Simulation summary

Formula	Case	Method	Remark	Result
polar o-Hf0.25Zr0.75O2 with 12.5% of the cations replaced by Sc and 3.12% of the O sites left vacant as compensation	stress-free, one quasi-random Zr21Hf7Sc4O62 cell	LDA	not checked against measurements; the polar phase is strongly distorted	mean optical permittivity 5.32
bare Rh(111)	band of the antisymmetric Rh-N stretch of N bonded to two C and two Rh (mixed with the skeletal bend at N bonded to two C and two Rh; one mode per cell) at the reacting site after the step SiMe3(NMe2) → SiMe3* + NMe2*, 1.0 nm² cell	r²SCAN+rVV10	not checked against measurements; the product may have lower forms	infrared intensity (per cell, field normal to the surface) 0.0 km/mol
net deposition reaction TiF4 (g) + 4 SiH3CH3 (g) -> TiSi2 (s) + 2 SiF2 (g) + 4 H2 (g) + 4 CH4 (g)	-	RPBE//rev-vdW-DF2	this method missed its lab check, putting depositions too far uphill	electronic reaction energy 1.06 eV; reaction free energy with each gas at 1 bar (200 °C) -1.61 eV; reaction free energy with each gas at 1 bar (300 °C) -2.15 eV; reaction free energy with each gas at 1 bar (400 °C) -2.70 eV
a free-standing (101) film of 8 cation layers cut from polar orthorhombic (Pca21) HfO2	polar axis c, with 5 H2O taken up on each face per 36 Å² cell	r²SCAN+rVV10	not checked against measurements; includes the effect of the field from its faces' net charge	excess energy per surface area (mean of both faces, relative to the crystal and free H2O at 0 K) -0.638 J/m²; energy relative to the bulk monoclinic (P21/c) phase and free H2O at 0 K -136.4 meV per cation
near-interface V_Si in the HfO2/SiO2/Si(110) gate stack	2.8 Å into the Si from interface 1, the upper (110) face of Si against SiO2, at a site bonded to 4 Si	HSE06	one site in one model; one charge is only metastable; includes a wider rearrangement of the stack; this method missed its lab check	transition level above valence band of Si (+1/0) -0.31 eV; transition level below conduction band of Si (+1/0) 1.43 eV; transition level above valence band of amorphous SiO2 (+1/0) 3.24 eV; transition level below conduction band of amorphous SiO2 (+1/0) 4.24 eV; transition level above valence band of amorphous HfO2 (+1/0) 2.55 eV; transition level below conduction band of amorphous HfO2 (+1/0) 3.00 eV
clean InP(110) surface	etch step *InF + HF(g) → *InF-F + H (on 1 P), where F is shared with In (HF splitting its H-F bond; once the site has reacted with 1 HF), 1.47 nm² cell	RPBE//r²SCAN+rVV10	not checked against measurements	adsorption energy before reaction (negative if bound) -0.68 eV; reaction energy (from the separated reactants to the product) -0.30 eV
α-cristobalite SiO2(101) with 4.9 single silanols per nm²	loss peak (mostly the O-H stretch of weakly hydrogen-bonded OH bonded to B) in the infrared difference spectrum (after less before, reacting groups only, field normal to the surface, 20 cm-1 line width) of the step B-O-H* + HfCl4 → B-O-HfCl3* + HCl (earlier: BCl3 binds at O-H and loses Cl as HCl, then H2O replaces the grafted group's Cl with OH, releasing HCl (twice)), 1.6 nm² cell	r²SCAN+rVV10	such values missed their lab check in r2SCAN+rVV10; the product may have lower forms	harmonic wavenumber 3730 cm-1
Ir(EtCp)(chd) adsorbed on Ir(211) precovered with 7.7 NH per nm²	1.82 nm² cell, chd: 1,3-cyclohexadiene	r²SCAN+rVV10//rev-vdW-DF2	the same calculation in rev-vdW-DF2 missed its lab check on clean surfaces; an adsorbate's ring lies on the surface, and has nearly left its metal; it binds differently on the clean surface	change in adsorption energy from the clean surface (positive if weaker) 3.01 eV